DFT results

Q: What does r2SCAN+rVV10 with HSE06 band edges give for the antifluorite Li₂O(111)/cubic CeO₂(111) interface?
A: The valence band lineup (Li₂O measured from CeO₂) is 1.40 eV and the conduction band lineup (Li₂O measured from CeO₂) is 4.59 eV.

Task: estimate the r2SCAN+rVV10 with HSE06 band edges result for I-4 ZnAl2Se4(100) on Cmce P(010).
Answer: valence band lineup (ZnAl₂Se₄ measured from P) -2.71 eV and conduction band lineup (ZnAl₂Se₄ measured from P) 0.127 eV

Q: What does r2SCAN+rVV10 with HSE06 band edges give for F-43m BeS(110) on P3221 SiO2(01-11)?
A: The valence band lineup (BeS measured from SiO₂) is 1.67 eV and the conduction band lineup (BeS measured from SiO₂) is -2.12 eV.

Q: What does r2SCAN+rVV10 with HSE06 band edges give for the tetragonal AgAlS₂(110)/cubic CaF₂(110) interface, fit 3?
A: The valence band lineup (AgAlS₂ measured from CaF₂) is 4.57 eV and the conduction band lineup (AgAlS₂ measured from CaF₂) is -1.73 eV.